LAK on r2SCAN geometries gives a Zn atom (bonded to 4 O; 3.95 Å from the defect) at an O vacancy holding one H (charge +1; as H on metal; the missing O was bonded to 4 Zn; nearest metals Zn at 1.7 Å, Zn at 2.0 Å, Zn at 2.4 Å, Zn at 2.6 Å and Zn at 3.4 Å) in amorphous In-Zn oxide (In:Zn = 1:3) (remark: such values missed their lab check; a learned potential made the glass; includes a lasting rearrangement of the glass) a ⁶⁷Zn quadrupolar coupling constant C_Q of -23.9 MHz.
r2SCAN gives a Zn atom (bonded to 5 O at 1.97 to 2.17 Å) in amorphous form of InGaZnO4 (no defects, quench #8) (remark: such values missed their lab check; a learned potential made the glass) a ⁶⁷Zn quadrupolar coupling constant C_Q of -14.7 MHz and an electric-field-gradient (EFG) asymmetry η of 0.72.